First-principles data

L10 CoPt (-1.2% uniaxial strain along [110]) was studied in DFT (r2SCAN), where its mean transverse strain equals 0.548 %. Within r²SCAN+D3(BJ)-ATM, Li2ZrCl6 [R-3] is found to have a lowest optical phonon at the zone centre (negative if imaginary) of 94.65 cm⁻¹, a mean electronic relative permittivity of 3.136, a long-wavelength refractive index (mean over directions) of 1.771 and a birefringence (extraordinary less ordinary index) of -0.097. As measured, unstrained CoNi3 (Fm-3m) has an ordered moment of 1.9 μB (for Co, neutron diffraction). Within HISS, CoNi3 [R-3m, no. 166] (+0.8% biaxial strain in the (0001) plane) is found to have a density of states within about 0.2 eV of the Fermi level of 0.279 states/eV per atom, a spin polarisation near the Fermi level of -25.87 %, a largest spin moment on one atom of 1.994 μB, an energy relative to the unstrained cell of 1.001 meV/atom and a mean in-plane stress, positive in tension of 1.652 GPa. Within DFT (PBEsol), Y3C [Immm, no. 71] is found to have a density of states within about 0.2 eV of the Fermi level of 1.314 states/eV per atom and a mean Fermi velocity of 2.135 10⁵ m/s. CaYAsS [R3m, no. 160] was studied in DFT (PBEsol), where its energy of formation equals -1.82 eV/atom. BaPdTe [P-6m2] was studied in DFT (PBEsol), where its density of states within about 0.2 eV of the Fermi level equals 0.145 states/eV per atom, its shear modulus (Hill average) equals 27.85 GPa, its Young's modulus (Hill average) equals 72.04 GPa, its elastic constant C11 equals 116.5 GPa, its elastic constant C12 equals 63.83 GPa and its elastic constant C13 equals 28.68 GPa. fergusonite LuNbO4 (+2% biaxial strain in the (001) plane, other dimensions held) was studied in DFT (r2SCAN), where its lowest optical phonon at the zone centre (negative if imaginary) equals 103.8 cm⁻¹. Within DFT (r2SCAN), CdZn2Se2Te [Cmc21, no. 36] (remark: without LO-TO splitting) is found to have a top optical phonon of 211 cm-1.